(111)-oriented cubic double perovskite Ba$_{2}$MgReO$_{6}$ surface, top layer half a layer of Mg, then BaO$_{3}$ by r2SCAN meta-GGA → work function 1.82 eV
Y4Ti3GeO14 (R-3m), interstitial H by HSE06 hybrid DFT → trap level E$_{t}$ − E$_{v}$ (1+/1-) 3.66 eV, trap depth E$_{c}$ − E$_{t}$ (1+/1-) 0.83 eV
ZnTe (F-43m), P migration by the vacancy mechanism, zinc-blende, on Te's site, paired with a vacancy of Te, charge +1 by r2SCAN meta-GGA → migration barrier for 3D diffusion 2.53 eV, highest saddle-point energy for solute jumps 2.53 eV
Sr$_{2}$CaBN$_{3}$ (P4/mmm), Sr vacancy defect (VSr) by HSE06 hybrid DFT (remark: further charges may be stable) → trap level E$_{t}$ − E$_{v}$ (1-/2-) 0.17 eV, trap depth E$_{c}$ − E$_{t}$ (1-/2-) 1.53 eV
sinoite (Si$_{2}$N$_{2}$O), B-for-Si substitution paired with a F-for-O substitution (BSi–FO) by HSE06 hybrid DFT (remark: shallow levels aren't counted) → maximum stable defect charge q 0 e
(Si$_{0.75}$Ge$_{0.25}$)$_{2}$ON$_{2}$ (Cmc2$_{1}$), random solid solution by r2SCAN meta-GGA → average Si–O bond length 1.63 Å, average Si–N bond length 1.73 Å, average Ge–O bond length 1.75 Å, average Ge–N bond length 1.82 Å
Ca2Nb2O7 (P21), neutral Ca vacancy, site 2a at 0.23 0.42 0.41, Ca-rich by r2SCAN meta-GGA → energy of formation 9.48 eV
NaLuS2 (R-3m), interstitial Na, in the growth that favours it most by r²SCAN with HSE06 band edges → defect formation energy E^f for a mid-gap Fermi level 0.30 eV